First-principles data

revPBE+D3(BJ) predicts that V_As^{×} (site 3 of 6) in InGa2Al3As6 in Pm (24-atom cell) (remark: doubtful: the moment doesn't fit the electron count, so bands are partly filled on this k-mesh) has a net magnetic moment of the simulation cell (spin only) of 0.532 μ_B and a maximum local spin moment of 0.043 μ_B. DFT-PBEsol predicts that V_Zn^{×} (site 1 of 2) in ordered Mg0.4Cd0.2Zn0.4O in R3m (30-atom cell) (remark: doubtful: the moment doesn't fit the electron count, so bands are partly filled on this k-mesh) has a net magnetic moment of the simulation cell (spin only) of 1.75 μ_B and a maximum local spin moment of 0.361 μ_B.